Calculated properties

CuHg₂S₂I (Cmc2₁) by HSE06 -> calculated lowest direct bandgap 0.82 eV
MgSe2O5 (Pbcn) by HSE06 -> calculated lowest direct bandgap 4.48 eV, mass per unit volume 4.04 g cm⁻³, energy above the convex hull of competing phases -26 meV atom⁻¹
SbOCl (Pnma) by HSE06 -> calculated lowest direct bandgap 3.22 eV
BaSbO₃Br (R-3) by HSE06 -> calculated lowest direct bandgap 4.18 eV
NaTaO₃ (R3c) by r²SCAN+rVV10 -> calculated lowest direct bandgap 3.43 eV [experiment: NaTaO3 (orthorhombic, Pnma): band gap 4.1 eV (direct)]
Al2O3 (Pna21) by PBEsol -> calculated lowest direct bandgap 4.95 eV [experiment: Al2O3 (α, R-3c): band gap 8.8 eV (300 K)]
Tl2BaSrF6 (P4mm) by HSE06 -> calculated lowest direct bandgap 5.21 eV, mass per unit volume 5.75 g cm⁻³, energy above the convex hull of competing phases 9 meV atom⁻¹
RbKCl₂F₂ (I4mm) by r²SCAN -> calculated lowest direct bandgap 3.33 eV
Ca₂ScAsO₆ (P2₁/c) by r²SCAN -> calculated lowest direct bandgap 4.25 eV
LaHfNS₂ (Pnma) by HSE06 -> calculated lowest direct bandgap 1.56 eV
Ca₃B₂C₄N₄ (C2/m) by r²SCAN+rVV10 -> calculated lowest direct bandgap 1.87 eV
BiInTeSe2 (P3m1) by HSE06+D3 -> calculated lowest direct bandgap 1.07 eV, mass per unit volume 7.39 g cm⁻³, energy above the convex hull of competing phases 13 meV atom⁻¹